Calculated properties

ωB97M-V/SMD//B3LYP-D4 with 12 explicit outer waters predicts that aqueous-phase [CeF3(H2O)4] (pentagonal bipyramidal, doublet) has a total intrinsic atomic orbital charge on the outer waters of -0.10 e.
ωB97M-V/SMD//B3LYP-D4 with 12 explicit outer waters gives aqueous-phase [Zr(C4H4O5)(H2O)5]2+ (capped trigonal prismatic, singlet, ligand bound by 1 alcohol O and 1 carboxyl O, protonated at carboxyl O; ligand, in any protonation state: L-malate) a total intrinsic atomic orbital charge on the outer waters of 0.75 e.
ωB97M-V/SMD//B3LYP-D4 with 12 explicit outer waters gives aqueous-phase [Hf(C6H5O3)(OH)3(H2O)2] (pentagonal bipyramidal, singlet, ligand bound by 1 carbonyl O and 1 phenolic O; ligand, in any protonation state: maltolate) a total intrinsic atomic orbital charge on the outer waters of -0.26 e.
ωB97M-V/SMD//B3LYP-D4 with 12 explicit outer waters predicts that aqueous-phase [Ga(C7H6N2)(OH)(H2O)4]2+ (octahedral, singlet, ligand bound by 1 ring N, protonated at ring N; ligand, in any protonation state: benzimidazole) has a total intrinsic atomic orbital charge on the outer waters of 0.47 e.
ωB97M-V/SMD//B3LYP-D4 with 12 explicit outer waters predicts that [Co(H3SiO4)(OH)(H2O)4]+ in aqueous media (octahedral, singlet, ligand bound by 1 O, protonated at O ×3; ligand, in any protonation state: silicate) has a total intrinsic atomic orbital charge on the outer waters of 0.40 e.
ωB97M-V/SMD//B3LYP-D4 with 12 explicit outer waters gives aqueous-phase [AuBr(H2O)] (linear complex, total spin 0) a total intrinsic atomic orbital charge on the outer waters of 0.16 e.
ωB97M-V/SMD//B3LYP-D4 with 12 explicit outer waters predicts that aqueous [Zr(C6H5O3)(OH)(H2O)4]²⁺ (pentagonal bipyramidal, singlet, ligand bound by 1 carbonyl O and 1 phenolic O; ligand, in any protonation state: maltolate) has a total intrinsic atomic orbital charge on the outer waters of 0.59 e.
ωB97M-V/SMD//B3LYP-D4 with 12 explicit outer waters gives [TiO(C2H3O2)2(OH)2]²⁻(aq) (octahedral, singlet, ligand bound by 3 carboxyl O; ligand, in any protonation state: acetate) a total intrinsic atomic orbital charge on the outer waters of -0.57 e.
ωB97M-V/SMD//B3LYP-D4 with 12 explicit outer waters predicts that aqueous-phase [La(C2O4)(OH)(H2O)5] (dodecahedral, singlet, ligand bound by 2 carboxyl O; ligand, in any protonation state: oxalate) has a total intrinsic atomic orbital charge on the outer waters of 0.00 e.
ωB97M-V/SMD//B3LYP-D4 with 12 explicit outer waters gives [Ca(C2H7O7P2)(H2O)5]+ in aqueous media (pentagonal bipyramidal, singlet, ligand bound by 2 phosphoryl O, protonated at alcohol O and phosphoryl O ×3; ligand, in any protonation state: 1-hydroxyethane-1,1-diphosphonate) a total intrinsic atomic orbital charge on the outer waters of 0.56 e.
ωB97M-V/SMD//B3LYP-D4 with 12 explicit outer waters gives [TiF(OH)4]²⁻(aq) (trigonal bipyramid, multiplicity 2) a total intrinsic atomic orbital charge on the outer waters of -0.75 e.
ωB97M-V/SMD//B3LYP-D4 with 12 explicit outer waters predicts that [Ce(C5H7O2)2(H2O)4]+ in aqueous media (square antiprismatic, doublet, ligand bound by 4 carbonyl O; ligand, in any protonation state: acetylacetonate) has a total intrinsic atomic orbital charge on the outer waters of 0.08 e.